Formula; Space group; Theory; Result
Mn3In2Cl8; #166; r2SCAN+rVV10; "shear modulus G 8 GPa; elastic modulus 21 GPa"
Hf11Ti35VSi; #6; r2SCAN; net magnetic moment μ 0.00 Bohr magnetons per atom
Si6N7; P6/m; r2SCAN; "ρ 2.39 g/cm^3; energy above the convex hull of competing phases 197 meV per atom; cohesive energy E_c 5.74 eV atom⁻¹"
Ti5Hg3B4CN; #156; r2SCAN; E_form -0.92 eV atom⁻¹